Simulation summary

molybdenum thermal ALD on Mo(110), precursor Mo(CH2CHCHCH2)3, second reactant CH3CH2I, third reactant H2, doses: 10 Pa for 2 s then 100 Pa for 10 s then 100 Pa for 10 s, with 5 s purges / a mean-field microkinetic model on RPBE//rev-vdW-DF2 (worse than guessing on published processes) (remark: this model missed its lab check; the precursor already loosens a ligand as it lands; the model has no sink for the precursor's carbon, so any that stays limits growth; no growth of Mo, with solid C favoured; that may be false, as this functional puts deposition too far uphill; not yet steady) / net Mo GPC at 400 °C 0.013 atoms/nm²
thermal ALD of Mo3Si on Si-terminated Mo3Si(110) from MoF5, then SiHCl3, then H2, doses: 10 Pa for 2 s then 100 Pa for 10 s then 100 Pa for 10 s, with 5 s purges / a mean-field microkinetic model on optB88-vdW//rev-vdW-DF2 (worse than guessing on published processes) (remark: this model missed its lab check; growth from the precursor alone may be false; some by-products' volatility is assumed; saturation is unsure, as dense layers rebuild the surface; self-limited growth, off the film's composition; not yet steady) / net Mo GPC at 100 °C 0.17 atoms/nm² / net Si GPC at 100 °C 0.00 atoms/nm²
thermal atomic layer deposition of MoSi2 from MoO2Cl2 followed by SiH4 on the Si-terminated (112) surface of tetragonal MoSi2, doses: 10 Pa for 2 s then 100 Pa for 10 s, with 5 s purges / a mean-field microkinetic model on r²SCAN+rVV10//rev-vdW-DF2 (worse than guessing on published processes) (remark: this model missed its lab check; some by-products' volatility is assumed; saturation is unsure, as dense layers rebuild the surface; no growth of MoSi2, with solid SiO2 favoured; that may be false, as this functional puts deposition too far uphill) / net Mo GPC at 200 °C 0.00 atoms/nm² / net Si GPC at 200 °C 0.00 atoms/nm² / net Mo GPC at 300 °C 0.00 atoms/nm² / net Si GPC at 300 °C 0.00 atoms/nm² / net Mo GPC at 400 °C 0.00 atoms/nm² / net Si GPC at 400 °C 0.00 atoms/nm²